DFT results

a Ga vacancy near the interface of SiO2 on GaN(1-100), 6.2 Å into the GaN from interface 2, at a site bonded to 4 N by DFT-r2SCAN (remark: one site in one model; a metastable level in HSE06; the defect moves or rebonds away from this site; a broken-symmetry spin state; the same calculation in HSE06 missed its lab check) -> transition level above valence band of GaN (+2/+1) 0.10 eV
near-interface H_i at the GaN(1-100)/Si3N4 interface, in GaN, 0.0 Å from interface 2, +1 charge state attached to 1 N, -1 charge state attached to 1 Si by HISS (remark: one site in one model; a metastable level in HSE06; the defect moves or rebonds away from this site; the H stays a proton, with its electrons on the stack's own atoms; its depth differs with its charge; the same calculation in HSE06 missed its lab check) -> transition level above valence band of GaN (0/-1) 3.45 eV
an N vacancy near the interface of Al2O3 on GaN(0001), 1.5 Å into the GaN from interface 1, the Ga face, (0001), of GaN against Al2O3 by TASK (remark: one site in one model; the defect moves or rebonds away from this site; includes a wider rearrangement of the stack; a lower state of another sort isn't counted; the same calculation in HSE06 missed its lab check) -> transition level above valence band of GaN (+3/+1) 0.99 eV
nitrogen dangling bond with three Ga neighbours plus an added F atom, near the interface of an Al2SiO5 on GaN(0001) stack, 1.2 Å deep in GaN, interface 2, N-face (000-1) GaN/Al2SiO5 by TASK (remark: one site in one model; a lower structure may be missing; the passivant doesn't stay bonded at the defect; the defect moves or rebonds away from this site; its depth differs with its charge; the same calculation in HSE06 missed its lab check) -> transition level above valence band of GaN (-1/-2) 1.26 eV
vacant Ga site near the interface of pseudomorphic Al0.25Ga0.75N on GaN(0001), d = 4.2 Å from interface 2 into GaN, (000-1) N-face of GaN abutting Al0.25Ga0.75N, NN: 4 N by TASK (remark: one site in one model; one charge is only metastable; the defect moves or rebonds away from this site; a broken-symmetry spin state; the same calculation in HSE06 missed its lab check) -> transition level above valence band of GaN (+2/+1) -0.35 eV